Simulation summary

ωB97M-V/SMD//B3LYP-D4 with no outer waters gives the aqueous conversion of [Co(C6H4NO2)(H2O)4]⁺ (octahedral, quartet, ligand bound by 1 carboxyl O and 1 ring N) to [Co(C6H4NO2)(H2O)3]⁺ (trigonal bipyramidal, quartet, ligand bound by 1 carboxyl O and 1 ring N) (balanced by liquid water; ligand, in any protonation state: picolinate) (remark: not checked against measurements) a ΔG⦵ at 25 °C of 19.1 kJ mol⁻¹. GGA-PBEsol gives polar orthorhombic (Pca21) ZrO2 with Gd on 12.5% of the cation sites and Ta on 12.5% of the cation sites (stress-free, one quasi-random Zr24Gd4Ta4O64 cell, single domain, axis 1 the long one and 3 along the polarization as counted from fluorite) (remark: not checked against measurements; uncertain, as one strain is very soft) a piezo coefficient d33 of -3.6 pm/V, a piezo coefficient d31 of -3.8 pm/V, a piezo coefficient d32 of -2.5 pm/V, a piezo coefficient d15 of -3.9 pm/V and a piezo coefficient d24 of 10.9 pm/V. DD-PBE0 on HSE06 geometries gives Na on Ga's site in wurtzite GaN (P63mc) (charge +1, spin 3/2, about C3v symmetry, nucleus: Ga with 4 N at 1.94 to 2.01 Å, 4.95 Å from the atom with the most spin) (remark: the isotropic part lacks core polarization) a Fermi contact term for ⁶⁹Ga of -3.06 MHz and a b(⁶⁹Ga) (axial hf term, A∥ = a + 2b) of 0.11 MHz. PBEsol on r²SCAN geometries predicts that substitutional Mo on the Zr site in amorphous Cu50Zr50 (unweighted average over sites) (remark: not checked against measurements; a learned potential made the glass; only 1 site gave a value) has a substitutional formation energy referenced to bulk Mo and bulk Zr of 0.99 eV.